NbGaGe [Fdd2], (100) surface; r2SCAN (remark: on (100), with the saddle 0.14 eV below the gas); dissociative adsorption barrier of gas-phase H2 (r2SCAN) 0 eV
Ba3Ti3O8(001) [P4/mmm, No. 123]; r2SCAN (remark: on (001), next to Ba, O and Ti); dissociative adsorption barrier of gas-phase H2 (r2SCAN) 0.34 eV; H2 dissociation barrier relative to the adsorbed molecule at the r2SCAN level 0.48 eV; r2SCAN saddle-point energy for H2 dissociation 0.34 eV; EFS(H2 dissociation, adjacent fragments, r²SCAN) -0.42 eV
Zr5Al(010) [Cmmm, No. 65]; the study of a molecule's splitting in DFT (r2SCAN, on a path from the gas that only a learned potential relaxed) (remark: on (010)); dissociative adsorption barrier of gas-phase H2 (r2SCAN) 0 eV
ZrTaN [P4/nmm], (110) surface; the study of a molecule's splitting in DFT (r2SCAN, on a path from the gas that only a learned potential relaxed) (remark: on (110)); dissociative adsorption barrier of gas-phase H2 (r2SCAN) 0 eV